Within BLYP, δ-AuSn is found to have a lowest optical phonon at the zone centre (negative if imaginary) of 35.75 cm⁻¹.
ordered InP0.8Sb0.2 (space group I-4) (fixed In5As4Sb cell) was studied in PBEsol, where its lowest optical phonon at the zone centre (negative if imaginary) equals 62.02 cm⁻¹.
InGaS3 (space group Cmc21) ((010) in-plane biaxial strain of -1.5%) was studied in HSE06+D3 (remark: doubtful: the cell isn't fully relaxed), where its lowest optical phonon at the zone centre (negative if imaginary) equals 36.87 cm⁻¹.
PbSe2 (space group Pa-3) ((111) in-plane biaxial strain of -1.2%) was studied in LDA, where its lowest optical phonon at the zone centre (negative if imaginary) equals 17.28 cm⁻¹.